Calculated properties

amorphous indium-zinc oxide (2:1 In:Zn), In atom (neighbours O at 2.11, 2.16, 2.17, 2.19, 2.22 and 2.25 Å; nearest metal In at 3.17 Å), no defects, quench #7; LAK ΔSCF on r²SCAN geometries (remark: not checked against measurements; a learned potential made the glass); core-electron binding energy shift ΔCEBE of In 3d from the In mean in the defect-free film -0.33 eV
anatase TiO₂ (I4₁/amd), Co substitutional on Ti (Co_Ti), charge -2, spin 3/2, about C2 symmetry, nucleus: Co with 6 O at 2.02 to 2.13 Å, part of the defect and with the most spin; PBEsol on HSE06 geometries (remark: another electronic state than HSE06's); local spin population from Voronoi analysis 2.580 electrons
tetragonal SrTiO3 (I4/mcm), Ni on Ti's site, charge 0, atom: Sr with 12 O at 2.68 to 2.87 Å and 1 Ni at 3.33 Å, 3.3 Å from the defect; HSE06 ΔSCF on r²SCAN geometries (remark: such values missed their lab check, which had only other elements); Sr 3d BE shift vs. pristine crystal -0.06 eV
InAs (F-43m), in uniaxial strain normal to (111), lateral lattice held; RPBE; true stress σ at a tensile strain of 15% 7.12 GPa; true stress σ at a tensile strain of 15.8% 7.02 GPa; true stress σ at a tensile strain of 16.5% 6.88 GPa; true stress σ at a tensile strain of 18% 6.46 GPa
W(110)/a-Al₂O₃/W(110) stack with 6.2 extra O atoms per nm², Al atom (bonded to 4 O at 1.83 to 1.92 Å and 1 W at 3.22 Å; 2.0 Å from the defect's centre; 2.8 Å into the amorphous Al2O3 from the electrode's outer plane) at an O vacancy (1.4 Å outside the electrode's outer plane) in a stack; r²SCAN ΔSCF (remark: atoms' shifts narrowly missed their lab check; one small model of the interface; the stack has a lower, rebuilt form; the oxide's binding energies are probably too high); Al 2p core-electron binding energy (CEBE) from the Fermi level, with one-line calibration to experiment 74.54 eV
bare Ta(110), ordered monolayer of the alcohol C8H18O (R-OH → RO* + ½ H2, R = octyl), 3.72 molecules per nm², 2 per cell; optB88-vdW on rev-vdW-DF2 geometries (remark: this kind of calculation missed its lab check; such changes were mostly too negative; noisy by about 0.05 eV); change in work function after coating (Δφ) -2.02 eV
Ge(100)-(2×1) surface with every dimer terminated by one H per atom, loaded with 0.8 HF/nm², reaction HF(g) → HF(surface, split or whole), surface unit cell of 1.28 nm²; HSE06//r²SCAN+rVV10 (remark: r2SCAN+rVV10 missed its lab check on metals; a rebuilt layer, which a real surface needn't reach); mean energy change of the reaction on going from zero to this coverage -0.11 eV
a-In–Ga–Zn–O with cation ratio In:Ga:Zn = 3:2:1, In atom (bonded to 6 O; to 5 O without the defect; 2.99 Å from the defect) at an O vacancy (charge +2; the missing O was bonded to 4 In; nearest metals In at 2.2 Å, In at 2.4 Å, In at 2.5 Å, In at 2.5 Å and In at 3.0 Å); HSE06 on r²SCAN geometries (remark: such values missed their lab check, which had only other elements; a learned potential made the glass); C_Q (e²qQ/h) of ¹¹⁵In 242 MHz
the aqueous cleavage of the Si-Si bond of SiF3-SiH2SiH3 (a cluster model of silicon) by HF, 3 further explicit waters, etchant at 1 mol/L, associative path; r²SCAN-D4/SMD//B3LYP-D4 (remark: this method missed its lab check); Gibbs energy change ΔG for forming the prereaction complex from the separated reactants at 25 °C 17.1 kJ mol⁻¹; free energy of activation from the separated reactants to the first transition state at 25 °C (Si–F bond formation with 2 hydrogen transfers) 18.8 kJ mol⁻¹; G_rel of the intermediate (adduct, 25 °C, separated reactants as reference) -0.5 kJ mol⁻¹; ΔG(TS2) vs. separated reactants (Si-Si breaks, H transfer, 25 °C) 84.0 kJ mol⁻¹; G(product complex) − G(separated reactants) at 25 °C -97.4 kJ mol⁻¹
α-cristobalite SiO₂(101) slab terminated by 4.9 single Si–OH groups per nm² of surface, etch step (*O)3SiF + Cl2(g) → (*O)2SiClF + *OCl (Cl2 breaking the Si-O back bond), 1.63 nm² supercell; transition-state theory on rev-vdW-DF2//r²SCAN+rVV10 (remark: r2SCAN+rVV10 missed its lab check on barriers; a lower path may exist); log10 of the reaction rate per free site in s⁻¹ from the gas phase at 1 Torr and 25 °C -46.3; log10 of the reaction rate per free site in s⁻¹ from the gas phase at 1 Torr and 250 °C -25.3; log10 of the reaction rate per free site in s⁻¹ from the gas phase at 1 Torr and 600 °C -14.0; log10 of the rate constant in s⁻¹ for reaction from the adsorbed state at 25 °C -41.8; log10 of the rate constant in s⁻¹ for reaction from the adsorbed state at 250 °C -18.6; log10 of the rate constant in s⁻¹ for reaction from the adsorbed state at 600 °C -6.2
reaction PtF6* → PtF5* + F* on Si-terminated PtSi(011) (axes b < a < c) precovered with 3.8 CH3 per nm², 1.58 nm² surface supercell; optB88-vdW//rev-vdW-DF2 (remark: the same calculation in rev-vdW-DF2 missed its lab check on clean surfaces' barriers; an adsorbed state may be short-lived; it may split as it lands; no saddle, as the path falls straight to the products; further bonds break past the saddle; the top lies below the separated reactants or products); E_max(proposed path) − E(adsorbed reactant) -0.13 eV
fully H-covered Si(111) surface (one terminal H per first-layer Si), band of the antisymmetric Si-C stretch of CH3 bonded to Si (mixed with the rock of CH3 bonded to Si; 2 modes per cell) at the reacting site after the step Si-H* + SiMe3(NMe2) → Si-SiMe3* + HNMe2, 1.2 nm² supercell; r²SCAN+rVV10 (remark: the product may have lower forms); avg. bond length (stretching bonds) 1.872 Å; Cartesian force constant of the bonded pair projected onto the bond axis 14.1 eV/Å²; contribution of the assigned motion to the band 50 %
bond cleavage in Mo(NH₃)P(PF₃)₄* yielding Mo(NH₃)(PF₃)₄* and P* on the Mo/N-terminated (001) facet of β-phase Mo₂N; rev-vdW-DF2 (remark: this method missed its lab check); activation barrier relative to the adsorbed reactant 0.82 eV
a-In–Ga–Zn–O with cation ratio In:Ga:Zn = 2:1:2, Zn atom (bonded to 5 O; 3.54 Å from the defect) at an O vacancy holding two H (charge +2; as one H on metal and a hydroxyl; the missing O was bonded to 2 In and 1 Zn; nearest metals In at 1.8 Å, Zn at 2.5 Å, Zn at 2.7 Å, In at 2.8 Å and Zn at 3.2 Å); LAK on r²SCAN geometries (remark: such values missed their lab check; a learned potential made the glass; the structure isn't a minimum in HSE06; includes a lasting rearrangement of the glass; the sign means little, as η is near 1); ⁶⁷Zn NQCC (C_Q) 17.2 MHz
reaction cod* → cyclo[CH₂CH₂CHCHCH₂CHCHCH]* + H* on Rh(100), cod: 1,5-cyclooctadiene; harmonic transition-state theory on rev-vdW-DF2 (remark: this method missed its lab check on barriers); log10 k_fwd (s⁻¹) at 200 °C 12.2; log10 k_fwd (s⁻¹) at 300 °C 12.3; log10 k_fwd (s⁻¹) at 400 °C 12.3; log10 of the backward rate constant in site⁻¹ s⁻¹ at 300 °C and unit coverages 6.6; log10 of the reactive sticking probability at 300 °C 0.0
polar orthorhombic (Pca21) Hf₀.₅Zr₀.₅O₂ with Ca on 6.25% of the cation sites and compensating vacancies on 3.12% of the O sites, Hf₁₅Zr₁₅Ca₂O₆₂ SQS (one configuration), (111) film strained biaxially by 0%, collective polarization reversal with role reversal of polar and spacer layers; GGA-PBEsol (remark: not checked against measurements); switching barrier E_b 53.9 meV per formula unit; reaction energy of polarization switching, E_final − E_initial, without dopant rearrangement 44.1 meV per formula unit; ½ΔP on switching, c-axis component 45.3 μC/cm²
amorphous In-Ga oxide (In:Ga = 2:1), O atom (bonded to 2 In and 1 Ga; 3.87 Å from the defect) at an O vacancy (charge +2; the missing O was bonded to 4 In; nearest metals In at 2.3 Å, In at 2.3 Å, In at 2.5 Å, In at 2.7 Å and Ga at 3.8 Å); LAK on r²SCAN geometries (remark: such values missed their lab check; a learned potential made the glass); NQCC C_Q for ¹⁷O 4.70 MHz
a-In–Ga–Zn–O with cation ratio In:Ga:Zn = 1:1:4, O atom (bonded to 4 Zn; 3.52 Å from the defect) at an O vacancy with one H 2.9 Å away (charge -1; as H on metal; the missing O was bonded to 4 Zn; the metals nearest to the vacant site are Zn at 1.1 Å, Zn at 1.6 Å, Zn at 2.2 Å, Zn at 3.2 Å and Zn at 3.3 Å); r²SCAN (remark: not checked against measurements; a learned potential made the glass; metals trap two of the electrons, and in HSE06 such forms are almost never as stable as charge +1; includes a lasting rearrangement of the glass; without the cell's charged background, about 0.2 eV higher per unit of positive charge; with the core hole its sign may differ); ΔE_B(O 1s, initial state) with respect to the pristine-film O average -0.22 eV; initial-state chemical shift of the O 1s XPS binding energy from the same atom's defect-free value -0.14 eV
AbbA-BccB-CbbC-AccA-stacked 4-layer GaSe, stacking sequence read from the bottom up, capital letters denote anions; r²SCAN+rVV10; unit-cell parameter frozen at the single-layer value 3.751 Å
rearranged, otherwise bare β-Si₃N₄(0001) slab with H adatoms at an areal density of 5.3 nm⁻², removal of one surface atom as NH3(g), surface unit cell of 1.50 nm²; RPBE//r²SCAN+rVV10 (remark: not checked against measurements; a rebuilt layer, which a real surface needn't reach; an upper bound); minimum removal energy over the sites sampled, any ligands coming from the surface 3.76 eV
gas-phase dissociative ionization e⁻ + GeF(hmds) → Ge(hmds) + F⁺ + 2 e⁻, hmds: bis(trimethylsilyl)amido; r²SCAN-D4//ωB97X-D3(BJ) (remark: not checked against measurements); thermochemical threshold at 0 K 23.06 eV
otherwise clean Si0.5Ge0.5(001)-2×1, reaction Cl* + H* → HCl(g) (recombinative desorption) at the two atoms of one dimer (Si-Cl and Si-H), 2.46 nm² cell; rev-vdW-DF2//r²SCAN+rVV10 (remark: not checked against measurements; one random arrangement of the alloy); ΔE to the non-interacting products (reaction energy) 2.55 eV
amorphous GeO2, one H2O molecule, at one cell's lowest site, centred 2.4 Å from the nearest atom of the undisturbed glass, closest contact H to O 1.77 Å, at rest; r²SCAN+rVV10 (remark: a learned potential made the glass); net Bader charge on the molecule 0.07 e; largest bond distance within the molecule 0.990 Å; largest atomic displacement u_max (glass atoms only) 0.33 Å; energy cost of deforming the glass 0.58 eV
MgZnO₂ in space group Pmc2₁ doped to 2.6×10²¹ cm⁻³ with Al on the Mg sublattice (12.5% of sites), chemically ordered alloy, periodic neutral impurities, r2SCAN lattice of the undoped host, spin-orbit coupling neglected; HSE06 on r²SCAN geometries (remark: not checked against measurements); free-electron count per dopant 1; calculated band gap E_g of the undoped host 3.845 eV